DFT results

crystal & space group & theory & lowest q = 0 optical phonon frequency ν_opt (minus sign if imaginary) [cm⁻¹] \\
\hline
V2SeS & Pmmn & SevenNet-0 (machine-learned potential) & 86.46 \\
TiGaSb & Fdd2 & MACE-MPA-0 (machine-learned potential) & 66.72 \\